Calculated properties

formula & case & method & remark & minimum energy thermochemically required for the reaction at 0 K [eV] \\
\hline
reaction S(NH$_2$)$_2$(g) + e⁻ → H$_2$NS⁺(g) + NH$_2$⁻(g) + e⁻ & - & CCSD(T)//ωB97X-D3(BJ) & not checked against measurements & 10.39 \\
gas-phase ion-pair formation e⁻ + SnMeF2 → SnF2⁻ + CH3⁺ + e⁻ & - & r²SCAN-D4//ωB97X-D3(BJ) & not checked against measurements & 9.74 \\
gas-phase dissociative electron attachment e⁻ + Ru(allyl)Br(CO)2 → RuBr(CO)2⁻ + allyl & - & B2GP-PLYP-D3(BJ)//ωB97X-D3(BJ) & not checked against measurements & -0.61 \\
the gas-phase dissociative electron attachment e⁻ + TaF4(OSiMe3) → TaF3(OSiMe3)⁻ + F & - & PBE0-D3(BJ)//ωB97X-D3(BJ) & not checked against measurements & 4.62 \\
the gas-phase dissociative electron attachment e⁻ + NbO2Br → NbOBr + O⁻ & - & ωB97M-V//ωB97X-D3(BJ) & not checked against measurements; unsure, as CCSD(T) disagrees & 5.10 \\
gas-phase EI fragmentation pathway ClCN + e⁻ → CN + Cl⁺ + 2e⁻ & parent molecule: cyanogen chloride & CCSD(T)//ωB97X-D3(BJ) & - & 17.20 \\
EI fragmentation SCl + e⁻ → Cl⁺ + S + 2e⁻ in the gas phase & - & ωB97M-V//ωB97X-D3(BJ) & not checked against measurements & 16.00 \\
gas-phase dissociative ionization e⁻ + IrMeCl2 → IrCl2⁺ + CH3 + 2 e⁻ & - & ωB97M-V//ωB97X-D3(BJ) & not checked against measurements & 12.32 \\